Computed values

Mg3Zn3S5Se in P3m1, Ga substituting for Zn (site 1 of 3), 1 in 12
functional: r2SCAN+rVV10
remark: doubtful: the moment doesn't fit the electron count, so bands are partly filled on this k-mesh
net spin moment of the cell: 0.778 μB
largest spin moment on one atom: 0.157 μB

monoclinic Li$_2$Mn$_3$NbO$_8$ in C2/m, neutral lithium monovacancy, 28 atoms/cell
functional: r2SCAN
net spin moment of the cell: 7 μB
largest spin moment on one atom: 3.315 μB

MgZnSnGeO6 in R3, Ag substituting for Mg, 1 in 4
functional: PW91
net spin moment of the cell: 1 μB
largest spin moment on one atom: 0.416 μB

trigonal Cd$_6$SSe$_3$Te$_2$ in P3m1, phosphorus replacing tellurium (site 2 of 2), 1 in every 6 substituted
functional: r2SCAN
remark: doubtful
net spin moment of the cell: 0.321 μB
largest spin moment on one atom: 0.041 μB

stannite Cu2HgSiTe4 in I-42m, Sb substituting for Hg, 1 in 4
functional: PBEsol
remark: doubtful
net spin moment of the cell: 0.382 μB
largest spin moment on one atom: 0.086 μB

monoclinic GeSiN$_2$O in P2$_1$, aluminum replacing silicon, 1 in every 6 substituted
functional: r2SCAN
net spin moment of the cell: 1 μB
largest spin moment on one atom: 0.175 μB

orthorhombic barium metaplumbate in Imma, nitrogen replacing oxygen (4-fold site), x_N = 8.33%
functional: PBE
remark: doubtful: the moment doesn't fit the electron count, so bands are partly filled on this k-mesh
net spin moment of the cell: 1.178 μB
largest spin moment on one atom: 0.681 μB

monoclinic Li$_3$GaAl$_2$O$_6$ in C2/m, neutral lithium monovacancy (site 1 of 2), 36 atoms/cell
functional: PBEsol
net spin moment of the cell: 0.960 μB
largest spin moment on one atom: 0.097 μB